Calculated properties

Calculations on K2O2 (space group Cmce) with DFT-PBE yield a ΔH_f of -1.0 eV/atom. In experiments on K2O2 (orthorhombic, Cmce), the formation enthalpy is -495.8 kJ/mol (298 K).
With DFT (r2SCAN), we obtain for GdMg₄Pd₄Ag (space group P4/m) a ΔH_f of -0.6 eV/atom.